DFT results

Ti4CuGaN2 (No. 187) was studied in r²SCAN, where its atomic volume equals 12.6 Å³/atom.

TmZnSn2 (No. 129) was studied in GGA-PBEsol, where its atomic volume equals 22.3 Å³/atom.

RbSrSb (No. 129) was studied in r²SCAN, where its atomic volume equals 46.2 Å³/atom.

Sc3Zn2Ga (No. 123) was studied in GGA-PBEsol, where its atomic volume equals 18.0 Å³/atom.

In2TiZnN (No. 123) was studied in r²SCAN, where its atomic volume equals 17.7 Å³/atom.

Within LDA, Sc4CSe2S (No. 65) is found to have an atomic volume of 17.0 Å³/atom.

Within r²SCAN, Ta4Nb3W3 (Amm2) is found to have an atomic volume of 17.3 Å³/atom.

Within HSE06, InAl2NP2 (No. 44) is found to have an atomic volume of 18.2 Å³/atom.